crystal  symmetry  system  method  result
NaN3  R-3m  +0.8% biaxial strain in the (0001) plane  PET-OMAD-S (machine-learned potential)  total energy per atom referenced to zero strain 0.209 meV atom⁻¹; average in-plane normal stress (+ tensile, − compressive) 0.295 GPa
rock-salt zirconium nitride  Fm-3m  [110] axis strained uniaxially by +1%  PET-OMAD-S (machine-learned potential)  total energy per atom referenced to zero strain 1.030 meV atom⁻¹; stress along the uniaxial loading direction (positive for tension) 2.803 GPa
RbYS2  R-3m  +1.6% biaxial strain in the (0001) plane, other dimensions held  SevenNet-l3i5 (machine-learned potential)  total energy per atom referenced to zero strain 4.425 meV atom⁻¹; average in-plane normal stress (+ tensile, − compressive) 1.550 GPa
AlB2P2As  I-4m2  +1% uniaxial strain along [001]  DFT-LDA  total energy per atom referenced to zero strain 1.014 meV atom⁻¹; stress along the uniaxial loading direction (positive for tension) 2.228 GPa
InAl2NAs2  I-4m2  +2% biaxial strain in the (001) plane, other dimensions held  PET-OMat-S (machine-learned potential)  total energy per atom referenced to zero strain 8.882 meV atom⁻¹; average in-plane normal stress (+ tensile, − compressive) 3.468 GPa
Cu3Au-type Pt3In  -  (001) in-plane biaxial strain of -1.5%, no out-of-plane cell relaxation  MACE-MPA-0 (machine-learned potential)  total energy per atom referenced to zero strain 9.792 meV atom⁻¹; average in-plane normal stress (+ tensile, − compressive) -6.482 GPa
Mo (molybdenum)  -  [111] axis strained uniaxially by +3%  PET-MAD-S 1.6 (machine-learned potential)  total energy per atom referenced to zero strain 10.06 meV atom⁻¹; stress along the uniaxial loading direction (positive for tension) 6.538 GPa
zinc-blende GaAs  F-43m  -1.5% biaxial strain in the (111) plane  GFN1-xTB (tight binding)  total energy per atom referenced to zero strain 3.994 meV atom⁻¹; average in-plane normal stress (+ tensile, − compressive) -1.837 GPa
fluorite-type PtSn2  Fm-3m  [111] axis strained uniaxially by +1.5%  MACE-MPA-0 (machine-learned potential)  total energy per atom referenced to zero strain 0.879 meV atom⁻¹; stress along the uniaxial loading direction (positive for tension) 0.834 GPa
marcasite-type FeSe2  Pnnm  +2% uniaxial strain along [001], other dimensions held  PET-OMat-S (machine-learned potential)  total energy per atom referenced to zero strain 4.914 meV atom⁻¹; stress along the uniaxial loading direction (positive for tension) 4.609 GPa
B2 ruthenium aluminide  Pm-3m  [110]–[001] shear strain: +4.5%  PET-OMat-S (machine-learned potential)  total energy per atom referenced to zero strain 10.75 meV atom⁻¹; shear stress 5.593 GPa
YNiSb (yttrium nickel antimonide)  F-43m  [001] axis strained uniaxially by +3%  DFT-LDA  total energy per atom referenced to zero strain 10.45 meV atom⁻¹; stress along the uniaxial loading direction (positive for tension) 5.538 GPa
ordered AlAs0.5Sb0.5  P-4m2  +1.5% (001) biaxial strain  PET-OMat-S (machine-learned potential)  total energy per atom referenced to zero strain 3.257 meV atom⁻¹; average in-plane normal stress (+ tensile, − compressive) 1.273 GPa
rock-salt LiCl  Fm-3m  +1.5% biaxial strain in the (110) plane  r2SCAN meta-GGA  total energy per atom referenced to zero strain 1.739 meV atom⁻¹; average in-plane normal stress (+ tensile, − compressive) 1.228 GPa
ordered Sc0.5In0.5N  R3m  [11-20] axis strained uniaxially by +0.75%  PET-OMat-S (machine-learned potential)  total energy per atom referenced to zero strain 0.396 meV atom⁻¹; stress along the uniaxial loading direction (positive for tension) 1.081 GPa
B1 lead sulfide  -  +2% (001) biaxial strain  r2SCAN meta-GGA  total energy per atom referenced to zero strain 9.103 meV atom⁻¹; average in-plane normal stress (+ tensile, − compressive) 2.651 GPa